diamond cubic Si in Fd-3m, Sn on Si's site next to interstitial Fe, charge +1, spin 3/2, about C2v symmetry, nucleus: Si with 4 Si at 2.34 to 2.36 Å, 4.55 Å from the atom with the most spin, mean of 4 alike
functional: hybrid DFT (HSE06)
remark: the isotropic part lacks core polarization
²⁹Si HFC A<sub>xx</sub> (principal value of smallest magnitude): -2.61 MHz
²⁹Si A-tensor principal component of second-largest magnitude: -2.72 MHz
²⁹Si A-tensor eigenvalue of greatest magnitude: -3.94 MHz

3C-SiC in F-43m, vacancy of Si next to interstitial H, 3C polytype, charge -1, spin 1, about C3v symmetry, nucleus: Si with 4 C at 1.88 to 1.89 Å, 4.65 Å from the atom with the most spin, mean of 6 alike
functional: hybrid DFT (HSE06)
remark: the isotropic part lacks core polarization
²⁹Si HFC A<sub>xx</sub> (principal value of smallest magnitude): -0.94 MHz
²⁹Si A-tensor principal component of second-largest magnitude: -1.03 MHz
²⁹Si A-tensor eigenvalue of greatest magnitude: -2.28 MHz